First-principles data

Mo(110), with half a layer of O in threefold hollows (2×1), then modified (added F: 7.2 per nm²), recoil ejection of MoO from the surface, kick along the outward normal to the group MoO as a whole with ligands that it shared with its neighbours, which has 10 Mo-Mo, 1 Mo-F, 1 Mo-O and 2 O-Mo bonds to the surface and whose Mo lies 1.42 Å below the highest atom, 1.12 nm² cell at 0 K
functional: DFT-r2SCAN
pre-kick average length of its Mo-Mo surface bonds: 2.91 Å
length of the Mo-F bond anchoring it to the surface prior to recoil: 2.11 Å
length of the Mo-O bond anchoring it to the surface prior to recoil: 2.04 Å
mean length of its O-Mo bonds to the surface before the kick: 2.02 Å
length of the group's internal Mo-O bond before the kick: 2.04 Å
total QTAIM charge of the group prior to recoil: -0.07 e